Relaxed structures from a DFT study of a Si dangling bond (backed by two Si and one O) near the interface of Al2O3/SiO2 on Si(001)

They can include metastable forms and reference structures, such as a clean host or a free molecule. Learned potentials proposed many of the starting structures, and made any amorphous part.

A reaction's end (Al42H5O119Si118, net moment 1 μB), relaxed in HSE06:
284
Lattice="10.8885 0 0 0 10.8885 0 -0.3053 0.1939 35.7492" pbc="T T T"
Si 7.096 7.068 0.099
Si 1.063 6.556 0.289
Si 6.621 1.128 0.441
Si 9.254 9.356 0.413
Si 3.61 3.545 0.549
Si 9.842 4.266 0.534
Si 2.008 1.781 0.631
Si 4.328 9.933 0.565
Si 5.488 8.144 1.538
Si 2.695 5.425 1.615
Si 8.177 5.513 1.609
Si 0.009 8.194 1.65
Si 5.45 2.711 1.741
Si 0.158 2.715 1.767
Si 8.156 10.878 1.787
Si 2.881 0.13 2.023
Si 4.115 6.802 2.931
Si 9.595 1.365 3.047
Si 6.838 4.138 2.996
Si 9.54 6.84 3.05
Si 1.418 4.134 3.142
Si 1.384 9.539 3.059
Si 6.794 9.48 3.074
Si 4.241 1.448 3.318
Si 8.22 2.761 4.364
Si 0.003 5.473 4.435
Si 5.469 5.48 4.367
Si 2.776 8.157 4.363
Si 8.196 8.182 4.431
Si 0.034 10.899 4.431
Si 2.791 2.813 4.526
Si 5.537 10.851 4.524
Si 1.399 1.388 5.787
Si 6.913 1.381 5.781
Si 9.55 4.095 5.789
Si 4.155 4.163 5.831
Si 1.409 6.824 5.757
Si 6.828 6.821 5.767
Si 4.109 9.51 5.799
Si 9.561 9.549 5.79
Si 5.523 2.74 7.114
Si 8.19 5.469 7.131
Si 0.053 8.185 7.116
Si 2.757 10.905 7.131
Si 0.044 2.744 7.154
Si 2.76 5.498 7.162
Si 5.485 8.169 7.159
Si 8.235 10.919 7.165
Si 4.146 1.385 8.464
Si 9.592 1.374 8.521
Si 1.409 4.119 8.52
Si 6.839 4.112 8.489
Si 4.11 6.84 8.531
Si 9.579 6.829 8.482
Si 1.409 9.534 8.483
Si 6.859 9.548 8.509
Si 2.82 2.76 9.841
Si 8.221 2.773 9.818
Si 0.062 10.868 9.847
Si 5.46 10.894 9.845
Si 5.456 5.448 9.854
Si 0.046 5.499 9.877
Si 2.754 8.204 9.881
Si 8.239 8.186 9.866
Si 1.471 1.34 11.125
Si 6.83 1.418 11.118
Si 9.559 4.125 11.2
Si 6.831 6.81 11.172
Si 4.115 4.136 11.284
Si 1.407 6.863 11.277
Si 4.111 9.539 11.255
Si 9.638 9.505 11.257
Si 8.222 0.079 12.406
Si 0.134 2.732 12.399
Si 5.534 2.749 12.557
Si 8.152 5.471 12.56
Si 5.477 8.129 12.563
Si 2.745 10.912 12.6
Si 2.736 5.513 12.675
Si 0.095 8.173 12.747
Si 9.626 1.429 13.693
Si 6.888 9.598 13.72
Si 4.128 1.421 13.875
Si 1.3 4.071 13.915
Si 6.87 4.078 13.987
Si 9.514 6.722 13.999
Si 4.166 6.829 14.087
Si 1.467 9.627 14.144
Si 8.701 3.062 15.068
Si 8.407 8.497 15.078
Si 5.429 10.796 15.065
Si 2.92 2.955 15.178
Si 10.358 4.857 15.192
Si 10.583 10.82 15.216
Si 5.243 5.117 15.356
Si 3.191 8.549 15.404
O 9.627 9.518 15.364
O 3.987 4.112 15.589
O 4.401 9.622 15.565
O 8.37 2.22 16.456
O 2.341 2.365 16.588
H 6.213 2.352 16.636
H -0.139 5.165 16.595
O 7.74 8.331 16.567
O 10.475 0.633 16.698
H 5.555 2.559 16.913
O 5.761 5.389 16.874
O 2.885 8.207 16.993
Si 9.233 1.323 17.505
Si 8.091 7.822 18.032
O 7.874 6.243 18.052
Si 2.551 2.377 18.179
O 3.825 10.422 18.221
O 8.341 0.283 18.343
Si 6.492 5.432 18.303
Si 3.237 8.921 18.398
O 9.847 2.422 18.523
O 4.113 2.02 18.588
O 9.579 8.045 18.625
O 2.269 3.833 18.85
O 1.608 1.281 18.888
O 6.922 4.029 18.981
O 7.088 8.662 19.111
O 1.838 9.05 19.229
Si 4.314 0.598 19.319
O 4.198 8.25 19.449
O 5.698 6.17 19.454
Al 7.608 10.362 19.675
O 5.827 0.241 19.877
Al 5.726 7.773 20.032
Si 9.949 2.709 20.081
O 0.091 3.91 20.315
Si 9.68 8.012 20.253
Si 1.707 4.025 20.361
Al 1.529 1.008 20.583
Si 7.064 3.794 20.573
O 9.18 9.539 20.616
O 8.531 3.083 20.742
O 3.475 0.672 20.754
O 10.541 1.323 20.832
Si 1.563 8.768 20.767
O 8.923 6.797 20.908
O 0.269 7.867 20.851
O 5.903 2.805 21.05
O 2.171 5.402 20.966
O 2.146 2.654 21.241
O 7.795 0.455 21.278
Al 6.234 1.166 21.41
O 1.37 10.254 21.5
Al 9.479 10.965 21.648
O 7.159 5.027 21.654
O 6.013 8.133 21.69
O 2.542 8.144 21.916
Al 3.54 1.905 22.237
Al 8.809 5.611 22.16
Al 2.872 6.379 22.177
O 4.494 5.82 22.529
O 5.137 1.131 22.783
O 9.858 4.505 22.902
Al 6.276 5.896 23.091
Al 2.343 9.911 23.061
Al 5.567 8.636 23.24
O 9.975 10.872 23.257
O 2.586 0.807 23.38
O 3.347 3.144 23.549
O 8.068 6.407 23.566
O 4.03 9.521 23.573
O 2.335 5.822 23.781
Al 4.001 4.747 23.94
O 5.87 4.5 24.091
O 6.393 9.993 24.103
Al 4.925 10.994 24.179
O 0.496 2.449 24.258
O 5.819 7.268 24.273
Al 10.116 3.728 24.386
Al 10.174 1.144 24.494
Al 2.198 2.171 24.525
O -0.148 7.511 24.474
O 1.659 9.404 24.615
Al 1.041 6.267 24.847
Al 9.011 7.188 24.802
O 8.959 2.356 24.919
O 8.838 8.927 25.032
Al -0.137 9.248 25.236
O -0.057 4.958 25.426
Al 7.333 9.616 25.548
O -0.114 0.14 25.734
O 4.088 4.695 25.716
Al 3.15 9.373 25.661
Al 5.918 4.229 25.828
O 4.156 10.944 25.757
O 3.77 7.75 25.919
O 5.778 2.294 25.99
Al 5.415 7.194 26.002
Al 7.633 2.115 26.232
O 2.662 2.166 26.229
O 7.711 0.224 26.324
O 7.594 3.91 26.411
O 1.499 6.538 26.534
O 8.851 6.734 26.525
O 6.247 8.659 26.627
O 6.287 5.844 26.715
Al 4.32 1.698 26.835
O -0.149 9.051 27.044
Al 0.279 5.338 27.211
Al 3.319 4.681 27.262
Al 7.98 5.375 27.332
O 2.504 9.195 27.321
Al 2.641 7.433 27.543
Al 0.175 10.974 27.473
O 1.641 4.207 27.568
O -0.06 2.052 27.712
Al 9.601 7.918 27.732
O 9.655 4.504 27.825
Al 1.66 2.399 27.883
O 8.114 1.889 27.974
O 4.18 3.303 28.002
O 3.903 6.185 27.971
O 1.768 0.561 28.073
Al 8.131 10.948 28.074
O 8.187 8.893 28.244
O 4.362 0.69 28.414
Al 9.469 2.851 28.439
Al 6.407 8.748 28.434
O 10.572 6.608 28.489
Al 3.036 10.338 28.497
O 9.789 10.825 28.721
O 4.643 9.013 28.886
O 6.67 10.7 29.001
O 8.086 5.744 29.336
O 6.046 7.124 29.429
O 2.322 7.228 29.415
Si 5.47 0.681 29.712
O 2.261 2.714 29.685
Al 9.907 5.29 29.665
Al 4.135 6.709 29.691
Al 4.038 3.248 29.775
O 9.367 3.545 30.058
O 5.359 2.186 30.225
O 0.811 4.83 30.24
O 2.84 9.867 30.208
O 4.112 5 30.438
Si 9.963 10.742 30.368
Si 7.118 6.461 30.467
Si 4.322 9.221 30.514
Al 1.236 6.687 30.734
O 9.689 9.207 30.726
O 0.574 11.053 30.706
O 8.944 0.916 30.929
Si 1.387 3.433 30.939
O 5.152 10.536 30.945
O 10.27 6.627 30.995
O 4.344 7.799 31.175
O 7.871 7.626 31.287
Al 9.444 2.495 31.482
Al 1.712 10.113 31.523
Si 9.418 7.895 31.586
O 0.272 2.675 31.749
O 6.586 5.587 31.728
O 2.713 3.597 31.926
Si 3.387 5.073 31.99
O 2.243 6.138 32.03
O 1.198 8.431 31.954
O 8.319 2.854 32.683
O 2.608 10.928 32.73
O 4.466 5.304 33.13
O 9.836 8.037 33.142
Si 6.054 5.539 33.296
Si 0.518 8.358 33.466
O 0.646 9.875 34.002
Si 7.745 3.103 34.117
O 6.624 4.26 34.05
Si 2.016 10.764 34.197
O 6.329 6.77 34.329
O 1.143 7.349 34.55
O 7.03 1.836 34.824
O 1.58 1.263 34.892
H 3.647 3.961 34.876
O 8.957 3.604 35.049
H 9.47 10.29 35
O 3.017 9.825 35.066
O 7.887 8.433 35.578
O 5.173 0.246 35.727
O 10.558 5.587 35.681

A reaction's end (Al42H5O119Si118, net moment 1 μB), relaxed in HSE06:
284
Lattice="10.8885 0 0 0 10.8885 0 -0.3053 0.1939 35.7492" pbc="T T T"
Si 7.082 7.084 0.102
Si 1.048 6.572 0.295
Si 6.605 1.144 0.444
Si 9.238 9.374 0.416
Si 9.829 4.28 0.539
Si 1.991 1.796 0.635
Si 3.591 3.562 0.552
Si 4.313 9.949 0.572
Si 5.473 8.159 1.542
Si 2.677 5.441 1.622
Si 8.161 5.528 1.612
Si 5.432 2.728 1.741
Si -0.008 8.21 1.653
Si 0.143 2.73 1.775
Si 8.139 10.895 1.791
Si 2.864 0.147 2.028
Si 4.096 6.819 2.936
Si 6.818 4.155 2.998
Si 9.575 1.383 3.052
Si 1.4 4.151 3.15
Si 9.521 6.857 3.053
Si 6.775 9.498 3.079
Si 1.365 9.557 3.062
Si 4.223 1.468 3.32
Si 0.013 0.026 4.435
Si 8.197 2.778 4.368
Si -0.017 5.491 4.44
Si 5.449 5.496 4.371
Si 2.755 8.175 4.367
Si 8.176 8.198 4.434
Si 2.772 2.83 4.532
Si 5.517 10.871 4.527
Si 1.378 1.405 5.79
Si 6.892 1.398 5.789
Si 9.525 4.115 5.79
Si 4.134 4.18 5.836
Si 1.387 6.842 5.763
Si 6.806 6.838 5.77
Si 4.087 9.531 5.8
Si 9.54 9.565 5.795
Si 5.502 2.759 7.12
Si 8.169 5.489 7.136
Si 0.031 8.203 7.125
Si 2.733 10.923 7.136
Si 8.213 0.042 7.172
Si 0.016 2.761 7.151
Si 2.738 5.515 7.166
Si 5.461 8.19 7.156
Si 4.123 1.401 8.467
Si 9.57 1.391 8.524
Si 1.376 4.136 8.515
Si 6.816 4.134 8.494
Si 9.554 6.848 8.494
Si 4.086 6.867 8.53
Si 1.384 9.555 8.492
Si 6.834 9.557 8.516
Si 2.783 2.776 9.83
Si 8.197 2.789 9.817
Si 5.434 10.905 9.846
Si 0.022 5.515 9.885
Si 5.436 5.483 9.851
Si 2.727 8.222 9.888
Si 8.212 8.197 9.886
Si 0.036 10.889 9.858
Si 1.452 1.356 11.135
Si 6.802 1.435 11.111
Si 9.539 4.13 11.205
Si 4.068 4.177 11.247
Si 6.81 6.813 11.206
Si 1.378 6.883 11.285
Si 9.603 9.533 11.271
Si 4.088 9.551 11.263
Si 8.188 0.111 12.427
Si 0.12 2.753 12.408
Si 5.46 2.775 12.492
Si 8.13 5.44 12.584
Si 5.462 8.156 12.585
Si 2.722 10.926 12.611
Si 2.723 5.543 12.679
Si 0.055 8.187 12.75
Si 9.61 1.46 13.707
Si 6.849 9.643 13.752
Si 4.107 1.451 13.865
Si 1.291 4.098 13.918
Si 9.475 6.731 14.01
Si 6.761 3.931 14.1
Si 4.154 6.849 14.104
Si 1.439 9.633 14.142
H 6.448 2.677 15.009
Si 8.777 3.106 15.125
Si 8.376 8.52 15.084
Si 5.388 10.843 15.105
Si 2.899 2.972 15.186
Si 10.391 4.919 15.226
Si 10.568 10.833 15.219
Si 5.203 5.122 15.388
Si 3.169 8.573 15.405
O 9.603 9.536 15.354
O 3.933 4.139 15.643
O 4.352 9.667 15.574
H 6.026 0.533 16.312
O 8.395 2.271 16.498
O 2.32 2.353 16.584
H -0.086 5.254 16.617
O 7.731 8.352 16.581
O 10.471 0.635 16.704
O 5.744 5.385 16.902
O 2.866 8.216 16.991
Si 9.247 1.34 17.527
O 7.875 6.247 18.041
Si 8.092 7.826 18.038
Si 2.577 2.372 18.169
O 3.848 10.408 18.235
Si 6.5 5.43 18.317
O 8.351 0.298 18.358
Si 3.24 8.915 18.398
O 4.15 2.009 18.54
O 9.887 2.421 18.543
O 9.583 8.046 18.629
O 1.642 1.278 18.893
O 2.302 3.825 18.852
O 6.942 4.024 18.984
O 7.096 8.666 19.121
O 1.847 9.057 19.237
Si 4.339 0.604 19.309
O 4.197 8.212 19.431
O 5.732 6.164 19.488
Al 7.621 10.366 19.685
O 5.848 0.245 19.879
Al 5.73 7.777 20.036
Si 9.976 2.717 20.099
O 0.119 3.92 20.323
Si 9.691 8.017 20.256
Si 1.735 4.028 20.36
Al 1.555 1.014 20.588
Si 7.082 3.795 20.579
O 9.194 9.546 20.619
O 3.505 0.693 20.748
O 10.565 1.33 20.849
O 8.554 3.091 20.75
Si 1.576 8.772 20.773
O 8.935 6.802 20.914
O 0.28 7.875 20.857
O 2.2 5.407 20.961
O 5.92 2.806 21.053
O 2.167 2.66 21.247
O 7.811 0.461 21.29
Al 6.248 1.167 21.416
O 1.394 10.261 21.505
O 7.175 5.025 21.665
O 6.011 8.165 21.687
Al 9.496 10.97 21.654
O 2.557 8.147 21.921
Al 3.561 1.913 22.241
Al 8.823 5.615 22.165
Al 2.889 6.383 22.179
O 4.51 5.826 22.538
O 5.153 1.136 22.791
O 9.875 4.511 22.907
Al 6.291 5.892 23.102
Al 2.355 9.918 23.069
Al 5.576 8.642 23.246
O 9.992 10.871 23.264
O 2.603 0.814 23.383
O 3.361 3.15 23.556
O 8.08 6.409 23.572
O 4.039 9.526 23.586
O 2.345 5.826 23.783
Al 4.012 4.753 23.947
O 5.88 4.501 24.101
O 6.403 9.998 24.111
Al 4.936 11.001 24.187
O 0.508 2.453 24.262
O 5.834 7.273 24.276
Al 10.128 3.733 24.391
Al 10.185 1.149 24.498
Al 2.21 2.177 24.529
O -0.137 7.517 24.479
O 1.668 9.412 24.621
Al 9.022 7.193 24.808
O 8.97 2.36 24.922
Al 1.052 6.271 24.85
O 8.848 8.931 25.038
Al -0.128 9.255 25.241
O -0.047 4.962 25.431
Al 7.343 9.621 25.555
O -0.106 0.146 25.741
O 4.097 4.701 25.723
Al 3.161 9.378 25.665
Al 5.926 4.232 25.838
O 4.167 10.951 25.765
O 3.78 7.754 25.922
O 5.787 2.3 25.999
Al 5.425 7.199 26.006
Al 7.643 2.121 26.236
O 2.67 2.172 26.233
O 7.719 0.23 26.329
O 7.604 3.916 26.416
O 1.508 6.542 26.538
O 8.86 6.739 26.53
O 6.254 8.664 26.632
O 6.295 5.849 26.721
Al 4.328 1.703 26.841
O -0.14 9.057 27.05
Al 0.287 5.345 27.216
Al 3.326 4.686 27.267
Al 7.988 5.38 27.337
O 2.514 9.201 27.324
Al 2.65 7.438 27.546
Al 0.183 10.98 27.479
O 1.648 4.212 27.575
O -0.053 2.058 27.719
Al 9.609 7.924 27.737
O 9.662 4.51 27.832
Al 1.667 2.404 27.888
O 8.12 1.895 27.978
O 4.187 3.308 28.008
O 3.909 6.191 27.977
O 1.776 0.567 28.079
Al 8.137 10.954 28.079
O 8.193 8.899 28.248
O 4.369 0.696 28.421
Al 9.475 2.857 28.445
Al 6.413 8.753 28.439
O 10.579 6.615 28.495
Al 3.044 10.343 28.503
O 9.794 10.831 28.725
O 4.649 9.021 28.892
O 6.677 10.706 29.008
O 8.091 5.75 29.341
O 6.049 7.129 29.431
O 2.327 7.235 29.42
Si 5.477 0.687 29.718
O 2.266 2.72 29.692
Al 9.911 5.295 29.67
Al 4.139 6.714 29.697
Al 4.043 3.253 29.781
O 9.369 3.551 30.063
O 5.365 2.192 30.232
O 0.814 4.835 30.245
O 2.846 9.874 30.215
O 4.114 5.004 30.444
Si 9.967 10.749 30.372
Si 7.122 6.468 30.47
Si 4.329 9.227 30.52
O 0.579 0.172 30.706
Al 1.239 6.693 30.736
O 9.694 9.214 30.728
O 8.947 0.922 30.934
Si 1.39 3.438 30.945
O 10.273 6.634 31
O 5.159 10.542 30.952
O 4.35 7.805 31.18
O 7.874 7.634 31.288
Al 9.445 2.501 31.487
Al 1.716 10.121 31.527
Si 9.421 7.902 31.588
O 6.586 5.598 31.732
O 0.273 2.68 31.754
O 2.711 3.606 31.936
Si 3.386 5.08 31.996
O 2.245 6.148 32.033
O 1.2 8.442 31.961
O 8.319 2.859 32.689
O 2.601 10.943 32.738
O 4.466 5.311 33.135
O 9.833 8.045 33.145
Si 6.052 5.551 33.299
Si 0.515 8.37 33.471
O 0.635 9.888 34.005
Si 7.741 3.112 34.121
O 6.627 4.276 34.054
Si 2.002 10.779 34.203
O 6.321 6.785 34.331
O 1.137 7.362 34.558
O 7.017 1.849 34.827
O 1.564 1.278 34.896
H 3.624 3.982 34.879
H 9.454 10.309 35.004
O 8.952 3.609 35.057
O 3.001 9.84 35.074
O 7.871 8.451 35.582
O 5.157 0.262 35.731
O 10.542 5.603 35.685
